Simulation summary

1. RuNiSi2 (Pmn2_1, #31): PET-OMat-S (machine-learned potential) ΔEf -0.55 eV atom⁻¹
2. LaSiGe (P2/c), 2 + 2 superlattice: PET-MAD-S 1.6 (machine-learned potential) bulk modulus B0 64 GPa
3. MoSTe (P6_3mc, #186): HSE06@PBE calculated energy gap 0.73 eV
4. CuIr (P4/mmm, #123), 3 + 3 superlattice: PBE D(E) averaged from about 0.4 eV below to about 0.4 eV above EF 0.658 states/eV per atom, direction-averaged ωp 6.142 eV, ħω_p,ab 6.521 eV, c-axis unscreened plasma energy 5.304 eV, ρ × λ (directional average) 8.065 10⁻¹⁶ Ω m², resistivity–mean free path product in the basal plane 7.112 10⁻¹⁶ Ω m²
5. In4P2SbAs (P-4m2, #115), 1 + 1 superlattice: r²SCAN (remark: doubtful: the gap is so narrow that the bands may be inverted) effective mass of electrons 0.02 m_e
6. carbon (C), two-dimensional crystal: rev-vdW-DF2 (remark: doubtful) vacuum work function 4.39 eV
7. TaTiNb2C2 (P3m1, #156), 1 + 1 superlattice: PBE D(E) averaged from about 0.4 eV below to about 0.4 eV above EF 0.600 states/eV per atom
8. MoS2, sheet, two layers, turned 180°, S over Mo: LDA (VWN)+SOC calculated smallest valence-to-conduction band gap at the same k-point 1.705 eV
9. 1T-hafnium(IV) selenide (P-3m1, #164): LDA elastic constant C44 14.94 GPa, ν_VRH 0.191
10. K2SeBr3Cl3 (R3m, #160), 1 + 1 superlattice: PBE ΔEf -1.05 eV atom⁻¹
11. ThPSe (P4/nmm, #129): vdW-DF-cx (remark: doubtful: the cells may differ in a second way, such as a distortion that only some of them made, so their differences needn't come from the stated change) D(E) averaged from about 0.4 eV below to about 0.4 eV above EF 0.295 states/eV per atom
12. tungsten telluride (WTe2), two-dimensional crystal, two layers, turned 180°, Te over Te: LDA EA 3.84 eV
13. TiSiGe2 (P-4m2, #115): PBE V/N 23.7 A^3/atom
14. CdMgZn2S4 (P3m1, #156): MS2 calculated energy gap 2.08 eV
15. wurtzite AlAs (P63mc): PBEsol D_calc 3.685 g/cc, mean nearest-neighbor separation 2.459 Å, length of lattice vector a 4.011 Å, cell parameter along the c axis 6.593 Å, mean As–neighbor distance (4 nearest neighbors) 2.461 Å [experiment: AlAs (phase not stated): density = 3760 kg/m³, or 3.76 g/cm³ (4 K)]
16. TaAsP (P2/m), 1 + 1 superlattice: PBE ΔEf -0.56 eV atom⁻¹
17. copper(I) gallium oxide (CuGaO2) (P3m1, #156): MACE-MPA-0 (machine-learned potential) ΔEf -1.16 eV atom⁻¹
18. Ba2ZrTiO6 (P4/mmm, #123), 2 + 2 superlattice: PBEsol V/N 13.6 A^3/atom
19. InTe, sheet, two layers, parallel, Te over Te: HSE06@PBE calculated energy gap 1.80 eV
20. YScAlInN4 (Pm, #6), 2 + 2 superlattice: SCAN (remark: doubtful: it includes the strain energy of another functional's geometry) ΔEf -1.26 eV atom⁻¹
21. InGaAlAs3 (Pc, #7), 2 + 2 superlattice: revPBE harmonic mean of the directional hole effective masses 0.108 m_e
22. FeNiSeTe (P3m1, #156), 1 + 1 superlattice: PBE V/N 17.5 A^3/atom
23. thallous oxide (Tl2O), two-dimensional crystal, two layers, parallel, Tl over O: PBEsol+D3(BJ) EA 4.16 eV
24. tungsten(IV) selenide (WSe2), two-dimensional crystal: PBE+D3(BJ) EA 3.42 eV